Q: What does B2GP-PLYP-D3(BJ)//ωB97X-D3(BJ) give for the gas-phase dissociative electron attachment e⁻ + SnMe3(Me-amd) → SnMe2(Me-amd) + CH3⁻ (Me-amd: N,N'-dimethylacetamidinato) (remark: not checked against measurements)?
A: The thermodynamic threshold (T = 0 K) is 2.88 eV.